DFT results

compound & space group & theory & average Ta Bader charge [e] & average Mn Bader charge [e] & average Fe Bader charge [e] & average Si Bader charge [e] \\
\hline
TaMnFeSi & F-43m & DFT (r2SCAN) & 1.07 & -0.26 & -0.53 & -0.28 \\